According to r2SCAN meta-GGA, GdIr$_{3}$B$_{2}$ [P6/mmm, No. 191] has a ΔH$_{f}$ of -0.7 eV per atom.

At the r2SCAN meta-GGA level, Mn$_{2}$Fe$_{3}$Al$_{4}$ [I4/mmm, No. 139] shows a ΔH$_{f}$ of -0.2 eV per atom.

According to r2SCAN meta-GGA, GeNb$_{5}$Se$_{8}$ [C2/m, No. 12] has a ΔH$_{f}$ of -0.8 eV per atom.

According to r2SCAN meta-GGA, Mg2PtO4 [Imma] has a ΔH$_{f}$ of -2.0 eV per atom.

At the r2SCAN meta-GGA level, MgGa$_{2}$GeN$_{4}$ [I$\bar{4}$2m, No. 121] shows a ΔH$_{f}$ of -0.7 eV per atom.

According to r2SCAN+rVV10, LaY$_{3}$Se$_{4}$ [P6$_{3}$/mmc, No. 194] has a ΔH$_{f}$ of -2.1 eV per atom.

According to r2SCAN meta-GGA, HP-bismuth sesquioxide has a ΔH$_{f}$ of -1.2 eV per atom. Experiment gives Bi2O3 (P21/c) a formation enthalpy of -573.9 kJ/mol.

According to r2SCAN meta-GGA, Hg$_{2}$ZnS$_{3}$ [Imm2, No. 44] has a ΔH$_{f}$ of -0.5 eV per atom.

At the r2SCAN meta-GGA level, Sc$_{7}$Au$_{2}$Se$_{2}$ [Imm2, No. 44] shows a ΔH$_{f}$ of -1.0 eV per atom.

At the r2SCAN+rVV10 level, NbNi$_{2}$Al$_{5}$ [I4/mmm, No. 139] shows a ΔH$_{f}$ of -0.6 eV per atom.

At the r2SCAN meta-GGA level, SrZnOTe [P63mc] shows a ΔH$_{f}$ of -1.8 eV per atom.

At the r2SCAN meta-GGA level, Y$_{3}$Pt [Pnma, No. 62] shows a ΔH$_{f}$ of -0.8 eV per atom.